Simulation summary

With r2SCAN+rVV10, we obtain for NaLiY2Cl8 [Cmmm] a ΔE(VB1–VB2) of 0.17 eV.
Calculations on trizinc tellurate [C2/c] with DFT-r2SCAN yield a ΔE(VB1–VB2) of 0.01 eV.